Calculated properties

Calculations on monoclinic ordered Ge0.4Si0.6 (C2/m, #12) with DFT (r2SCAN) yield a calculated largest spacing between adjacent energy levels near the Fermi level of 0.698 eV and a calculated gap between the highest occupied and lowest unoccupied levels of 0.698 eV.

Calculations on a Ge_{Sb} center (site 5 of 5) in monoclinic ordered In0.2Al0.8Sb (Cm, #8) (sublattice concentration 1/15) with WC yield a calculated largest spacing between adjacent energy levels near the Fermi level of 0.797 eV and a calculated gap between the highest occupied and lowest unoccupied levels of 0.000 eV.

With DFT (PBEsol), we obtain for a neutral Al vacancy in Y3AlN4 (P-43m) (32-atom cell) (remark: doubtful: the moment doesn't fit the electron count, so bands are partly filled on this k-mesh) a calculated largest spacing between adjacent energy levels near the Fermi level of 1.624 eV and a calculated gap between the highest occupied and lowest unoccupied levels of 0.000 eV.

With HSE06@PBE, we obtain for a C_{Si} center in zinc-blende Si0.5Ge0.5 (F-43m, #216) (sublattice concentration 1/16) a calculated largest spacing between adjacent energy levels near the Fermi level of 0.872 eV and a calculated gap between the highest occupied and lowest unoccupied levels of 0.872 eV. Measurements on Si0.5Ge0.5 (alloy, amorphous) find an optical gap of 1.43 eV (film, hydrogenated a-Si,Ge:H, about 50 at.% Ge, magnetron sputtered, Tauc plot).

Calculations on a Sc_{i}⁰ center in rhombohedral MgScAlO4 (R3m, #160) (+0.5% biaxial strain in the (0001) plane of the ordered structure, 28-atom supercell) with HSE03 (remark: doubtful: the moment doesn't fit the electron count, so bands are partly filled on this k-mesh) yield a calculated largest spacing between adjacent energy levels near the Fermi level of 4.922 eV, a calculated gap between the highest occupied and lowest unoccupied levels of 0.000 eV, a net spin magnetisation per cell of 0.504 Bohr magnetons and a maximum spin magnetic moment on a single atom of 0.330 Bohr magnetons.

Calculations on a neutral Pt-on-Se antisite in a sheet of PtSe2 (36-atom cell) with DFT (PBEsol) yield a calculated largest spacing between adjacent energy levels near the Fermi level of 1.392 eV and a calculated gap between the highest occupied and lowest unoccupied levels of 1.392 eV.

With DFT (PBEsol), we obtain for a neutral S vacancy (site 1 of 4) in Zn3S2Se (P3m1) (36-atom cell) a calculated largest spacing between adjacent energy levels near the Fermi level of 1.462 eV and a calculated gap between the highest occupied and lowest unoccupied levels of 1.462 eV.

Calculations on orthorhombic TiGeSi2O8 (Immm, #71) with DFT (PBEsol) yield a calculated largest spacing between adjacent energy levels near the Fermi level of 1.604 eV and a calculated gap between the highest occupied and lowest unoccupied levels of 1.604 eV.

With HSE06@PBE, we obtain for trigonal ordered MoSe1.75Te0.25 (P3m1, #156) a calculated largest spacing between adjacent energy levels near the Fermi level of 1.002 eV and a calculated gap between the highest occupied and lowest unoccupied levels of 1.002 eV.

With DFT (PBEsol), we obtain for a Mg_{Zn}⁰ center (site 1 of 2) in trigonal ordered Mg0.5Zn0.5O (P-3m1, #164) (48-atom simulation cell) a calculated largest spacing between adjacent energy levels near the Fermi level of 2.037 eV and a calculated gap between the highest occupied and lowest unoccupied levels of 2.037 eV. In the lab, Mg0.5Zn0.5O (alloy) shows a band gap of 4.5 eV (film, metastable solid solution).

With PBE0, we obtain for an Al_{In} center (site 3 of 4) in monoclinic ordered In0.8Ga0.2As0.4Sb0.6 (Cm, #8) (sublattice concentration 1/12) a calculated largest spacing between adjacent energy levels near the Fermi level of 0.811 eV and a calculated gap between the highest occupied and lowest unoccupied levels of 0.811 eV.

Calculations on a neutral Sb vacancy (site 1 of 3) in BiSb3Se3Te3 (Cm) (30-atom cell) with PBE+D3(BJ) yield a calculated largest spacing between adjacent energy levels near the Fermi level of 0.217 eV and a calculated gap between the highest occupied and lowest unoccupied levels of 0.000 eV.